Simulation summary

an adlayer of atomic I on Si/Ti-terminated Ti5Si3(0001), 1.44 nm² cell
functional: rev-vdW-DF2
remark: the program warned about an electronic state
WF at 0.7 per nm²: 4.49 eV
mean net charge per adsorbate from Bader analysis, coverage 0.7 per nm²: -0.59 e
WF at 1.4 per nm²: 4.46 eV
mean net charge per adsorbate from Bader analysis, coverage 1.4 per nm²: -0.59 e
WF at 3.5 per nm²: 4.93 eV
mean net charge per adsorbate from Bader analysis, coverage 3.5 per nm²: -0.50 e